Relaxed structures from a DFT study of S on C's site next to a vacancy of Si in SiC (P63mc); 4H polytype, on the Si site with 4 C at 1.88 to 1.89 Å and the C site with 4 Si at 1.88 to 1.90 Å

They can include metastable forms, forms that only their symmetry keeps from distorting, and reference structures, such as a clean host or a free molecule. Many lattices were held, and may come from another functional. Learned potentials proposed many of the starting structures, and made any amorphous part.

A supercell with the defect (79 C, 1 S and 79 Si atoms, charge -2), relaxed in r2SCAN:
159
Lattice="-6.1558 10.6622 0 7.6948 -2.6655 -10.0772 -12.3116 -5.3311 0" pbc="T T T"
Si -1.543 -2.669 -10.074
Si 1.555 2.662 -10.075
Si 0.001 5.33 -10.067
Si -1.434 2.578 -10.013
Si -3.1 5.463 -10.014
C -6.155 -5.329 -8.197
C -3.073 -5.331 -8.193
C -7.696 -2.665 -8.192
C -4.613 -2.661 -8.192
C -1.533 -2.662 -8.183
C 1.538 -2.664 -8.187
C 4.615 -2.664 -8.191
C -9.231 0.001 -8.195
C -6.15 0.007 -8.198
C -3.074 0.003 -8.189
C 0.002 0.001 -8.185
C 3.075 0.001 -8.192
C -10.774 2.662 -8.191
C -7.687 2.667 -8.199
C -1.523 2.659 -8.158
C 1.543 2.665 -8.185
C -6.152 5.333 -8.189
C -3.076 5.346 -8.161
C 0.001 5.331 -8.183
C -4.599 2.675 -8
Si -4.611 -6.22 -7.571
Si -3.076 -3.553 -7.569
Si -0.003 -3.567 -7.56
Si -6.152 -3.547 -7.57
Si -7.678 -0.874 -7.572
Si -4.617 -0.871 -7.571
Si -1.551 -0.884 -7.56
Si 1.535 -0.89 -7.556
Si 4.616 -0.886 -7.567
Si -9.214 1.784 -7.572
Si -6.109 1.804 -7.586
Si -3.119 1.788 -7.551
Si 3.085 1.78 -7.557
Si -7.681 4.433 -7.572
Si -4.629 4.401 -7.552
Si 1.548 4.446 -7.556
Si 0.003 7.111 -7.556
Si 0.011 1.772 -7.536
Si -1.539 4.443 -7.546
Si -3.082 7.117 -7.541
C -7.704 -6.223 -5.684
C -9.232 -3.555 -5.665
C -6.157 -3.553 -5.68
C -3.079 -3.554 -5.668
C -10.773 -0.889 -5.66
C -7.697 -0.887 -5.676
C -4.617 -0.881 -5.665
C -1.537 -0.891 -5.658
C 1.534 -0.89 -5.667
C -12.315 1.778 -5.665
C -9.235 1.775 -5.675
C -6.178 1.765 -5.652
C -10.774 4.442 -5.68
C -7.69 4.439 -5.666
C -1.541 4.442 -5.653
C -6.16 7.111 -5.66
C -3.081 7.114 -5.659
C -3.047 1.761 -5.634
C 0.011 1.776 -5.648
C -4.617 4.476 -5.636
Si -6.17 -5.338 -5.061
Si -4.621 -2.656 -5.063
Si -4.617 2.666 -5.087
Si -9.228 5.323 -5.063
Si -10.763 -2.665 -5.027
Si -7.69 -2.659 -5.045
Si -1.539 -2.666 -5.042
Si -12.312 0.003 -5.03
Si -9.229 0.003 -5.04
Si -6.163 0.009 -5.043
Si -3.073 0.002 -5.032
Si 0 -0.003 -5.031
Si 3.075 -0.004 -5.039
Si -10.766 2.665 -5.045
Si -7.692 2.656 -5.042
Si -1.536 2.658 -5.025
Si -6.152 5.334 -5.033
Si -3.085 5.337 -5.025
Si -4.621 7.997 -5.034
Si -1.543 8 -5.036
C -9.242 -5.342 -3.174
C -7.688 -2.657 -3.173
C -4.622 -2.665 -3.162
C -9.233 0 -3.152
C -13.862 2.665 -3.171
C -10.761 2.666 -3.173
C -4.615 2.665 -3.164
C -12.341 5.314 -3.201
C -9.234 5.325 -3.163
C -10.766 -2.667 -3.143
C -12.309 0.005 -3.144
C -6.155 -0.003 -3.149
C -3.081 -0.009 -3.14
C -0.002 -0.003 -3.146
C -7.695 2.667 -3.149
C -1.532 2.668 -3.138
C -6.165 5.331 -3.141
C -3.073 5.333 -3.14
C -7.701 7.993 -3.145
C -4.623 7.994 -3.149
Si -10.81 6.195 -2.681
Si -10.76 -4.45 -2.504
Si -7.716 -4.436 -2.485
Si -12.303 -1.773 -2.51
Si -9.22 -1.78 -2.505
Si -6.167 -1.778 -2.523
Si -3.083 -1.783 -2.519
Si -13.848 0.901 -2.501
Si -10.768 0.9 -2.506
Si -7.696 0.886 -2.522
Si -4.62 0.892 -2.526
Si -1.539 0.887 -2.516
Si -12.315 3.531 -2.485
Si -9.238 3.542 -2.524
Si -6.152 3.548 -2.526
Si -15.382 3.557 -2.519
Si -3.081 3.553 -2.522
Si -7.701 6.215 -2.519
Si -4.617 6.218 -2.517
Si -6.156 8.883 -2.515
C -12.3 3.377 -0.712
C -13.998 6.315 -0.712
C -10.801 -4.455 -0.617
C -12.308 -1.776 -0.62
C -6.169 -1.756 -0.625
C -9.234 -1.75 -0.616
C -13.871 0.871 -0.615
C -10.748 0.874 -0.615
C -7.693 0.889 -0.624
C -4.623 0.889 -0.625
C -1.549 0.888 -0.623
C -9.219 3.531 -0.625
C -3.084 3.544 -0.625
C -15.389 3.554 -0.633
C -6.153 3.551 -0.624
C -7.692 6.216 -0.619
C -4.617 6.219 -0.624
C -9.234 8.887 -0.62
C -6.164 8.878 -0.622
S -11.053 6.054 -0.509
Si -10.762 -2.672 -0.01
Si -7.713 -2.715 -0.018
Si -12.309 0.013 -0.009
Si -6.168 0.009 -0.001
Si -3.081 0.013 0
Si -0.005 0 -0.001
Si -16.913 2.674 -0.007
Si -13.803 2.699 -0.026
Si -10.822 2.672 -0.018
Si -7.689 2.652 0
Si -4.617 2.663 -0.003
Si -1.536 2.669 -0.007
Si -3.075 5.325 -0.004
Si -15.337 5.354 -0.027
